DFT results

tetragonal ordered Si₀.₂₅Ge₀.₇₅O₂ (space group P4̄, no. 81), (001) plane strained biaxially by +2.4%, remaining dimensions unchanged / r²SCAN / calculated band gap 4.88 eV